Ge7Si3 in R3m, neutral V_Ge (site 7 of 7), 30-atom cell, Si-rich | PET-MAD-S 1.6 (machine-learned potential) | ΔE_f 2.7 eV
calcium magnesium silicide (CaMgSi) in Pnma, neutral V_Mg, 24-atom cell, from the pure elements | PBEsol+D3(BJ) (remark: doubtful: it includes the strain energy of another functional's geometry) | ΔE_f 2.2 eV
GeN4Si2 in Cc, neutral V_N (site 1 of 4), 28-atom cell, from the pure elements | MACE-MPA-0 (machine-learned potential) | ΔE_f 3.3 eV
Al2Si2Sr in P-3m1, neutral Si_Al, 30-atom cell, from the pure elements | DFT-r2SCAN | ΔE_f 0.9 eV
PtS2Se2Sn in P3m1, neutral Sn_S (next to 3 Sn), 24-atom cell, from the pure elements | optB88-vdW | ΔE_f 1.7 eV
Al2AuCuO4 in P-6m2, neutral V_O (next to 3 Al and 1 Cu), 32-atom cell, from the pure elements | DFT-r2SCAN | ΔE_f 6.0 eV
Sn2Si5Ge7 in Imm2, neutral Ge vacancy (site 2 of 4), 28-atom cell, from the pure elements | DFT-PBE (remark: doubtful: it includes the strain energy of another functional's geometry) | ΔE_f 1.3 eV
SSe4Zn5 in Cm, neutral V_Zn (site 5 of 5), 30-atom cell, from the pure elements | DFT-PBE | ΔE_f 3.1 eV
β-mercuric sulfide in F-43m, neutral V_Hg, 32-atom cell, Hg-rich | SevenNet-0 (machine-learned potential) | ΔE_f 1.6 eV
Ga4SSe3 in P3m1, neutral S_i, under -2.4% of biaxial strain in the (0001) plane, 32-atom cell, from the pure elements | DFT (LDA) (remark: doubtful: it includes the strain energy of another functional's geometry) | ΔE_f 1.2 eV
AlGa3N4 in Cm, neutral V_Ga (site 3 of 6), 32-atom cell, from the pure elements | DFT-PBE | ΔE_f 6.9 eV
Ba2NbO6Sn in P4/mmm, neutral V_Ba, 30-atom cell, from the pure elements | DFT-PBE | ΔE_f 4.0 eV
CdMg3O6Zn2 in P3m1, neutral V_Zn (site 1 of 2), 36-atom cell, from the pure elements | SevenNet-l3i5 (machine-learned potential) | ΔE_f 5.2 eV
C5GeSi6 in P1, neutral Ge_C (site 2 of 5), 24-atom cell, from the pure elements | PET-OMat-S (machine-learned potential) | ΔE_f 4.1 eV
TaNbP2 in Imm2, neutral Nb vacancy, 36-atom cell, from the pure elements | MACE-MPA-0 (machine-learned potential) | ΔE_f 3.1 eV
As2GaIn3P2 in Pm, neutral In_Ga, 32-atom cell, from the pure elements | DFT-PBEsol | ΔE_f 0.1 eV